Simulation summary

Ge on Si's site next to a vacancy of C in 4H-SiC in P63mc (4H polytype, charge -1, spin 1/2, on the hexagonal site of C and the hexagonal site of Si, about C1 symmetry) was studied in DD-PBE0 on HSE06 geometries, where its net unpaired spin on all carbon atoms combined equals 0.31 electrons, its net unpaired spin on all germanium atoms combined equals 0.08 electrons and its net unpaired spin on all silicon atoms combined equals 0.61 electrons. The C_O defect in m-hafnia (charge +3, spin 1/2, on the O site with 3 Hf at a mean 2.08 Å, about C1 symmetry) was studied in DD-PBE0 on HSE06 geometries, where its net unpaired spin on all carbon atoms combined equals 0.54 electrons, its net unpaired spin on all hafnium atoms combined equals 0.17 electrons and its net unpaired spin on all oxygen atoms combined equals 0.29 electrons. The O_C defect in cubic diamond (carbon) (charge +1, spin 1/2, about C3v symmetry) was studied in r2SCAN on HSE06 geometries, where its net unpaired spin on all carbon atoms combined equals 0.92 electrons and its net unpaired spin on all oxygen atoms combined equals 0.08 electrons. C on Si's site next to S on Si's site in diamond cubic Si in Fd-3m (charge +1, spin 1/2, about C3v symmetry) was studied in PBEsol on HSE06 geometries (remark: sensitive to the k-mesh), where its net unpaired spin on all carbon atoms combined equals 0.19 electrons, its net unpaired spin on all sulfur atoms combined equals 0.01 electrons and its net unpaired spin on all silicon atoms combined equals 0.80 electrons. Within hybrid DFT (HSE06), C on Si's site next to C on Si's site in beta-Si3N4 in P63/m (charge -1, spin 1/2, about C1 symmetry) (remark: this charge is never the stable one) is found to have a net unpaired spin on all carbon atoms combined of 0.68 electrons, a net unpaired spin on all nitrogen atoms combined of 0.20 electrons and a net unpaired spin on all silicon atoms combined of 0.12 electrons. The (C_Si + Ge_Si) complex in α-quartz silica in P3221, trigonal (charge -1, spin 1/2, about C1 symmetry) was studied in DD-PBE0 on HSE06 geometries (remark: this charge is never the stable one), where its net unpaired spin on all carbon atoms combined equals 0.00 electrons, its net unpaired spin on all germanium atoms combined equals 0.48 electrons, its net unpaired spin on all oxygen atoms combined equals 0.51 electrons and its net unpaired spin on all silicon atoms combined equals 0.01 electrons. Within PBEsol on HSE06 geometries, C on N's site in Si2N2O in Cmc21 (charge 0, spin 1/2, about C1 symmetry) is found to have a net unpaired spin on all carbon atoms combined of 0.73 electrons, a net unpaired spin on all nitrogen atoms combined of 0.12 electrons, a net unpaired spin on all oxygen atoms combined of 0.08 electrons and a net unpaired spin on all silicon atoms combined of 0.06 electrons. The C_O defect in periclase (magnesium oxide) (charge -1, spin 1/2, about D3d symmetry) was studied in DD-PBE0 on HSE06 geometries, where its net unpaired spin on all carbon atoms combined equals 0.70 electrons, its net unpaired spin on all magnesium atoms combined equals 0.17 electrons and its net unpaired spin on all oxygen atoms combined equals 0.12 electrons.